formula & symmetry & method & 50th-percentile optical transition energy [eV] \\
\hline
CsPbI3 & Cmcm & PBEsol & 4.498 \\